{"formula": "Br-covered Ge(100) at 7.8 Br atoms/nm², starting from the clean p(2×2) buckled-dimer surface", "case": "surface unit cell of 1.28 nm²", "xc": "HSE06//r2SCAN+rVV10", "remark": "a rebuilt layer, which a real surface needn't reach; r2SCAN+rVV10 missed its lab check on level shifts", "modification-induced vacuum level shift, measured against the potential deep inside the slab [eV]": 1.21}
{"formula": "initially bare GaN(10-10) surface at HCl coverage of 2.0 nm⁻²", "case": "surface unit cell of 0.99 nm²", "xc": "r2SCAN+rVV10", "modification-induced vacuum level shift, measured against the potential deep inside the slab [eV]": 0.80}
{"formula": "(0001) face of α-quartz (SiO2), originally adsorbate-free and capped by Si-O-Si bridges, with 0.7 × 10¹⁴ O atoms/cm² each replaced by 2 F", "case": "surface unit cell of 1.44 nm²", "xc": "r2SCAN+rVV10", "modification-induced vacuum level shift, measured against the potential deep inside the slab [eV]": 0.06}
{"formula": "initially clean monoclinic HfO2(-111) with 5.3 HF per nm² adsorbed", "case": "surface unit cell of 1.31 nm²", "xc": "RPBE//r2SCAN+rVV10", "remark": "a rebuilt layer, which a real surface needn't reach", "modification-induced vacuum level shift, measured against the potential deep inside the slab [eV]": -0.01}